Computed values

Within PBE+D4, rutile ZnF2 (P42/mnm, tetragonal) is found to have a theoretical band gap of 3.47 eV. In experiments on ZnF2 (P42/mnm), the band gap is 7.0 eV. Within DFT (PBEsol), TaVC2 (P4/mmm, tetragonal) is found to have a volume of 10.0 Å³/atom.